Computed values

When a 5-layer stack of MoS2 in AbA BcB AbA BcB CaC stacking (atomic planes listed from the bottom, A/B/C for anions and a/b/c for cations) is calculated with optB86b-vdW (remark: not checked against measurements), the lattice constant (fixed at the lone layer's) is 3.161 Å, the interlayer binding energy (per interface) is 25.23 meV/Å², the electrostatic potential step (vacuum above minus below) is -119.3 mV and the out-of-plane 2D polarization (positive upward) is -1.056 pC/m.
We ran r²SCAN ΔSCF on r²SCAN+rVV10 geometries on a C atom (bonded to 3 H and C; C-C 1.50 Å; one of 3 alike) of intact adsorbed Si(OEt)4 on pristine Ru(0001) (coverage 0.99 × 10¹⁴ cm⁻²) (remark: not checked against measurements; the hole is probably overscreened in this small cell) and found that its core-level C 1s binding-energy shift (relative to C bonded to 3 H and C in gaseous Si(OEt)4, after adding the adsorbate-free surface's work function) is -0.05 eV and its final-state (screening) part of the C 1s shift (relative to C bonded to 3 H and C in gaseous Si(OEt)4, after adding the adsorbate-free surface's work function) is -2.10 eV.
When Si on C's site next to interstitial F in 4H-SiC (space group P63mc) (4H polytype, charge -1, on the C site with 4 Si at 1.88 to 1.90 Å, atom: F with 4 Si at 1.86 to 2.23 Å and 5 C at 2.28 to 2.36 Å, part of the defect) is calculated with PBEsol ΔSCF on r²SCAN geometries (remark: such values missed their lab check, which had only other elements), the core-level F 1s binding-energy shift (relative to F on C's site at charge +1) is -2.85 eV.
We ran RPBE on a near-interface Ga dangling bond with three N back-bonds at Si3N4 on both polar faces of GaN (0.6 Å into the GaN from interface 1, the Ga face, (0001), of GaN against Si3N4, total charge 0, reaction: Ga• + H2 → Ga-H + H) (remark: one path at one site in one model; the released atom ends up bonded, not free; an end point may not be fully relaxed; not checked against measurements) and found that its energy of the final state relative to the neutral dangling bond alone and H2 in the gas is 1.47 eV and its reaction energy from separated reactants to separated products is 1.33 eV.
We ran r²SCAN+rVV10 on HfO2:(La,W) in the polar Pca2₁ phase, on 6.25% and 3.12% of cation sites respectively (stress-free, one Hf29La2WO64 SQS, homogeneous ferroelectric reversal, oxygen shifting across the cation planes via the Pbcm phase) and found that its volume per cation site (at the transition state) is 33.11 Å³ and its calculated band gap (at the transition state) is 2.8 eV.
When the mean line of the regular Hf atoms inside the amorphous HfO2 in a stack of a-HfO2 on a-InGa3Zn2O8 is calculated with HSE06 ΔSCF (remark: one small model of the interface), the difference of the Hf 4f binding energy from that of gaseous HfF4 (the solid's counted from the valence band maximum of amorphous InGa3Zn2O8, and the gas's from the vacuum level) is -11.73 eV.
We ran DFT-r2SCAN on a free-standing 1.9 nm thick (110) film of RuAl (space group Pm-3m) (9 atomic layers) (remark: not checked against measurements; magnetic here, unlike the bulk, perhaps spuriously) and found that its excess energy over the bulk crystal (0 K) is 0.214 eV/atom and its excess energy per nominal surface area (0 K) is 2.45 J/m².
When dissociation of adsorbed SiH3N(CH3)2 into SiH2N(CH3)2* and H* on Si-terminated C54 TiSi2(111) is calculated with rev-vdW-DF2, the Si-H distance in the transition state (breaking bond) is 1.74 Å, the magnitude of the transition state's imaginary frequency (rigid slab) is 261 cm-1, the net Bader charge on the adsorbate in the transition state is -0.52 e and the zero-point correction to the forward barrier is -0.02 eV.
When an O atom (bonded to 4 In; 3.29 Å from the defect) at interstitial H (charge -1; as a hydroxyl; nearest metals In at 2.6 Å, In at 2.6 Å, In at 3.2 Å, Ga at 3.3 Å and Zn at 3.7 Å) in non-crystalline In–Ga–Zn oxide with [In]:[Ga]:[Zn] = 3:1:1 is calculated with LAK on r²SCAN geometries (remark: such values missed their lab check; a learned potential made the glass; metals trap two of the electrons, and in HSE06 such forms are almost never as stable as charge +1), the quadrupole coupling C_Q of ¹⁷O is 1.73 MHz.
When gaseous PtOCl2 (name: dichlorooxoplatinum) is calculated with ωB97X-D3(BJ) (remark: a ground state's spin is unsure), the zero-point energy is 0.126 eV.
When initially bare amorphous Al2O3, after adsorbing 0.9 HF per nm² (1.11 nm² cell) is calculated with r²SCAN+rVV10 (remark: a rebuilt layer, which a real surface needn't reach; one patch of a glass that a learned potential made), the mean Bader charge (added H bonded to 1 O) is 0.62 e and the mean H-O bond length (added H bonded to 1 O) is 0.959 Å.
We ran LDA on rescaled PBEsol geometries on the (553) surface of CoSi2 (fluorite structure, unreconstructed, terrace ending in a whole Si-Co-Si layer, vicinal to (111), second lowest-energy edge termination in PBEsol at midway chemical potentials, whose least coordinated atom is Si with 4 neighbours, with 1 more Si atom per period than the crystal and its terraces would have) (remark: not checked against measurements) and found that its surface energy (chemical potentials midway between the pure elements' limits) is 2.2 J/m2.
When V_O in amorphous In-Ga-Zn-O (In:Ga:Zn = 4:1:1 at. ratio) (independent structural model 6 with 174 atoms) is calculated with HSE06 + transition-state theory with r²SCAN prefactors (remark: a learned potential made the glass; not checked against measurements), the log10 of the defect's diffusivity in cm²/s (at 200 °C, Fermi level at the conduction band minimum, with trapping at charge 0) is -11.4, the log10 of the defect's diffusivity in cm²/s (at 300 °C, Fermi level at the conduction band minimum, with trapping at charge 0) is -9.7 and the log10 of the defect's diffusivity in cm²/s (at 400 °C, Fermi level at the conduction band minimum, with trapping at charge 0) is -8.5.
We ran scalar-relativistic LDA on a neutral C atom interacting with a neutral Te atom in vacuum (spin-polarized (unrestricted), lowest state found) (remark: unlike r2SCAN's) and found that its net number of unpaired spins (1 Å apart) is 0.00.
We ran r²SCAN+rVV10 on the etch step (*O)3SiF + HCl(g) + H2O(g) → (*O)2SiClF + *OH + H2O(g) (HCl breaking the Si-O back bond, with H2O as the proton's relay) on low-cristobalite SiO2(101) carrying 4.9 single silanol (≡Si–OH) sites per nm² (1.63 nm² surface cell) (remark: not checked against measurements) and found that its co-adsorption energy of both molecules before reaction (negative if bound) is -0.90 eV, its reaction energy (from the separated reactants to the separated products) is 0.81 eV, its reaction energy (from the separated reactants to the separated products, at the best site found) is 0.08 eV and its reaction energy (from the separated reactants to the adsorbed products, before desorption) is 0.20 eV.
When the etch step (*Si)SiCl3 + Cl(g) → *Si• + SiCl4(g) (Cl• breaking the last Si-Si back bond; once the site has reacted with 2 HCl) on Si(100)-(2×1) slab fully H-capped at the dimers, one H per dimer atom (1.18 nm² surface cell) is calculated with HSE06-D3(BJ)//r²SCAN+rVV10 (remark: not checked against measurements; without the halogen atom's spin-orbit coupling), the reaction energy (from the separated reactants to the separated products) is -1.94 eV.
When F on the Ge site in tetragonal Ge1 Si3 (space group P-4m2, tetragonal) (ordered alloy) is calculated with DFT-r2SCAN (remark: this charge state isn't settled), the distance from the F atom to its nearest neighbour, Si (charge -1) is 1.65 Å and the displacement of the F atom from the lattice site (charge -1) is 1.09 Å.
When ion-pair production in the gas phase (e + InF2(OH) → InF2⁺ + OH⁻ + e) is calculated with r²SCAN-D4//ωB97X-D3(BJ) (remark: not checked against measurements), the thermochemical threshold energy at 0 K is 10.72 eV.
When the extrinsic stacking fault on (0001) in hexagonal Ga1 P1 (space group P6_3mc, hexagonal) (with a periodicity of 54 Å) is calculated with TASK on r²SCAN geometries (remark: not checked against measurements; a shift away from the gap comes only from the repetition), the calculated band gap narrowing is 0.017 eV, the valence band edge relative to the perfect crystal's is -0.009 eV and the conduction band edge relative to the perfect crystal's is -0.026 eV.
When the short-circuited Pt/PbTiO3/Pt heterostructure (tetragonal P4mm film, all layers (001)-oriented) (17 cation planes thick, ending in PbO, fcc Pt strained to fit the film, single domain, with Ba in place of all the outermost cations at its top interface, polarized toward the top interface) is calculated with r²SCAN+rVV10 (remark: not checked against measurements), the out-of-plane strain in the film's middle (relative to the bulk at the same in-plane lattice) is -2.2 % and the mean out-of-plane polar cation-anion offset in the bulk is 0.41 Å.
When the reaction 3 Ir(C2H4)2Cp(g) + 5 SiH4(g) → Ir3Si5(s) + 3 CpH(g) + 6 C2H4(g) + 17/2 H2(g) is calculated with r²SCAN+rVV10//rev-vdW-DF2 (remark: this method missed its lab check, putting depositions too far uphill), the electronic reaction energy is -5.99 eV, the reaction free energy with each gas at 1 bar (200 °C) is -12.26 eV, the reaction free energy with each gas at 1 bar (300 °C) is -13.48 eV and the reaction free energy with each gas at 1 bar (400 °C) is -14.70 eV.
When a Ga atom (bonded to 4 O; 3.38 Å from the defect) at interstitial H (charge -1; as H on metal; nearest metals Zn at 1.7 Å, Zn at 1.8 Å, Ga at 2.5 Å, Zn at 3.1 Å and Ga at 3.3 Å) in a-GaZnO (Ga:Zn = 1:1) is calculated with DFT-r2SCAN (remark: not checked against measurements; a learned potential made the glass; usually not the lowest form at this charge; without the cell's charged background, about 0.2 eV higher per unit of positive charge; with the core hole its sign may differ), the initial-state Ga 1s binding-energy shift (relative to its element's mean in the defect-free film) is -0.43 eV and the initial-state Ga 1s binding-energy shift (relative to the same atom without the defect) is -0.04 eV.
We ran r²SCAN+rVV10 on polar orthorhombic (Pca21) Hf0.5Zr0.5O2 with Ga on 6.25% of the cation sites and compensating vacancies on 1.56% of the O sites ((001) film at -2% biaxial strain, one quasi-random Hf15Zr15Ga2O63 cell, uniform polarization reversal through the tetragonal structure) and found that its mean travel of the anions relative to the cations is 0.528 Å and its effective charge of an anion over its travel is -2.04 e.
When S substituting for Ni at the coincidence interface of Pnma NiSi(010) with two sheets of graphene (one solute atom per 1.13 nm², matched at 4:21 surface cells, rotated by 12.6°, graphene strained by 2.4% and 1%) is calculated with RPBE+D4 (remark: not checked against measurements; an idealized interface, with no sites tried inside the graphene; the solute relaxes over 1 Å off that site), the segregation energy from a substitutional site in bulk NiSi (negative if bound) (most stable site) is -4.38 eV.